Calculated properties

crystal	system	theory	remark	binding energy E_b of the zirconium 3d5/2 level with respect to the vacuum level of the surface without adsorbates (calibrated to one measured line) [eV]
monoclinic ZrO₂(-111) hydroxylated to 4.5 bridged OH groups/nm²	surface Zr atom (bonded to 6 O; 1.3 Å below the adsorbate-free surface's top heavy atom) beside intact adsorbed AlMe2Cl, coverage 0.75 per nm²	r2SCAN ΔSCF on r2SCAN+rVV10 geometries	its lab check passed, but had no case like this; partly dissociated, with a bond stretched by over 18%; its calibration, in a metal, may not carry over; a bond of the surface opens; less sure for a transition metal in a compound	186.54